DFT results

When gaseous P(SiH3)3⁺ (doublet, cation of: tris(silyl)phosphine) is calculated with ωB97X-D3(BJ), the P-Si distance (center to ligand) is 2.267 Å and the Si-P-Si angle is 119 degrees.